Q: What does r²SCAN give for Y3GeO7(001) (space group C2221) (remark: perhaps lowered by a distortion)?
A: The surface energy is 1.08 J/m2.

Task: estimate the PBEsol result for Sc3HfIrPt3BiSb3(11-20) (space group R3m).
Answer: surface energy 1.71 J/m2

Q: What does r²SCAN give for wurtzite LiF(11-20) (space group P63mc)?
A: The surface energy is 0.60 J/m2.
In the lab, LiF (phase not stated) shows a surface energy of 0.34 J/m² (78 K).

Q: What does r²SCAN+U give for Mn5SiO12(010) (space group Cmmm)?
A: The surface energy is 1.25 J/m2.

Task: estimate the r²SCAN result for Ni4Pd3Cu(001) (space group P4mm).
Answer: surface energy 1.67 J/m2

Q: What does r²SCAN give for Sc6Ni8Rh8Si7(211) (space group Fm-3m) (no spin)?
A: The surface energy is 2.16 J/m2.

Q: What does r²SCAN give for MoN(10-11) (space group P3m1)?
A: The surface energy is 2.23 J/m2.

Q: What does r²SCAN give for Fe2P-type Pt2Ge(21-31)?
A: The surface energy is 1.27 J/m2.

Task: estimate the r²SCAN result for TaNiB(111) (space group Cmcm) (no spin).
Answer: surface energy 2.83 J/m2

Task: estimate the r²SCAN result for GaF3(10-14) (space group R-3c).
Answer: surface energy 0.92 J/m2

Q: What does PBEsol give for the (10-12) surface of MgScV2MoN5 (space group P63mc)?
A: The surface energy is 2.18 J/m2.

Task: estimate the r²SCAN+rVV10 result for B1 MgTe(311).
Answer: surface energy 0.55 J/m2